{"compound": "In diffusing along the Σ11 (113)[1-10] STGB of fcc Cu", "method": "GGA-PBEsol", "remark": "the same calculation in r2SCAN missed its lab check", "activation energy including any defect formation (along [1-10]) [eV]": 1.43, "activation energy including any defect formation (along [33-2]) [eV]": 1.80, "activation energy in the easiest direction minus the bulk's [eV]": -0.36, "activation energy in the easiest direction minus the bulk's, plus the segregation energy [eV]": -0.75}